r²SCAN-D4//ωB97X-D3(BJ) run on gas-phase reaction between MoO2Cl2 and HF yielding the addition product MoO(OH)Cl2F (remark: not checked against measurements) finished: activation enthalpy ΔH‡ at 298 K for the singlet pathway from isolated reactants = 38.2 kJ/mol
PW6B95-D3(BJ)//ωB97X-D3(BJ) run on gas-phase protolysis TaH3Cp2 + CH3SH → TaH2(CH3S)Cp2 + H2 (remark: the same calculation in ωB97M-V missed its lab check on activation energies) finished: activation enthalpy ΔH‡ at 298 K for the singlet pathway from isolated reactants = 106.4 kJ/mol
r²SCAN-D4//ωB97X-D3(BJ) run on gas-phase abstraction Pt(CH3)2(cod) + Br → Pt(CH2)(CH3)(cod) + HBr, cod: 1,5-cyclooctadiene (remark: the same calculation in ωB97M-V missed its lab check on activation energies; the saddle lies below the separated products) finished: enthalpy barrier at 298 K with respect to the free reactants on the doublet potential energy surface = -17.2 kJ/mol
ωB97M-V//ωB97X-D3(BJ) run on gas-phase protolysis TaCp(CO)4 + N2H4 → Ta(NH2NH)(CO)4 + CpH (remark: this method missed its lab check on activation energies) finished: activation enthalpy ΔH‡ at 298 K for the singlet pathway from isolated reactants = 136.0 kJ/mol
PBE0-D3(BJ)//ωB97X-D3(BJ) run on gas-phase ligand exchange between SnH(CH3)3 and BH3 to form SnH2(CH3)2 and BH2CH3 (remark: not checked against measurements) finished: activation enthalpy ΔH‡ at 298 K for the singlet pathway from isolated reactants = 10.2 kJ/mol
PBE0-D3(BJ)//ωB97X-D3(BJ) run on gas-phase reaction Hf(CH3O)(MeCp)2(CH3) + SiH3OSiOSiH3 → Hf(Si(CH3)(OSiH3)2)(CH3O)(MeCp)2, second reactant: a molecular model of a twofold Si, which is a silylene; surface modeled: silica (remark: not checked against measurements) finished: activation enthalpy ΔH‡ at 298 K for the singlet pathway from isolated reactants = -16.2 kJ/mol
PBE0-D3(BJ)//ωB97X-D3(BJ) run on gas-phase ligand exchange between MoO2F2 and SiH2I2 to form MoO2FI and SiH2FI (remark: not checked against measurements) finished: activation enthalpy ΔH‡ at 298 K for the singlet pathway from isolated reactants = 38.2 kJ/mol
r²SCAN-D4//ωB97X-D3(BJ) run on gas-phase WO2Cl2 + (CH3)3CNH2 ⟶ WO2((CH3)3CNH)Cl + HCl (remark: the same calculation in ωB97M-V missed its lab check on activation energies) finished: activation enthalpy ΔH‡ at 298 K for the singlet pathway from isolated reactants = 22.5 kJ/mol
PW6B95-D3(BJ)//ωB97X-D3(BJ) run on gas-phase reaction Co(CH2CHCH2)(CO)3 + H2O2 → Co(OOH)(CO)3 + CH3CHCH2 (remark: the same calculation in ωB97M-V missed its lab check on activation energies) finished: activation enthalpy ΔH‡ at 298 K for the singlet pathway from isolated reactants = 86.4 kJ/mol
r²SCAN-D4//ωB97X-D3(BJ) run on gas-phase protolysis Pt(MeCp)(CH3)2(NH2) + NH3 → Pt(MeCp)(CH3)(NH2)2 + CH4 (remark: the same calculation in ωB97M-V missed its lab check on activation energies) finished: activation enthalpy ΔH‡ at 298 K for the singlet pathway from isolated reactants = 152.1 kJ/mol
r²SCAN-D4//ωB97X-D3(BJ) run on the gas-phase ligand exchange SiBr4 + SiH2I2 → SiBr3I + SiH2BrI (remark: not checked against measurements) finished: activation enthalpy ΔH‡ at 298 K for the singlet pathway from isolated reactants = 168.1 kJ/mol
PW6B95-D3(BJ)//ωB97X-D3(BJ) run on the gas-phase protolysis SiBr3I + HI → SiBr2I2 + HBr (remark: the same calculation in ωB97M-V missed its lab check on activation energies) finished: activation enthalpy ΔH‡ at 298 K for the singlet pathway from isolated reactants = 158.2 kJ/mol